Crystal	Case	Method	Remark	Zr 3d5/2 relative binding energy (substrate line set to zero) [eV]
bare monoclinic ZrO2(-111)	surface Zr atom (bonded to 5 O, and to F of the adsorbate; 1.0 Å below the adsorbate-free surface's top heavy atom) beside reacted NF3 (split into NO (with O from the slab, with no bond to the surface) and 3 × F (on Zr)), coverage 0.75 per nm²	PBEsol ΔSCF on r2SCAN+rVV10 geometries	its lab check passed, but had no case like this; other products may be lower; less sure for a transition metal in a compound	0.36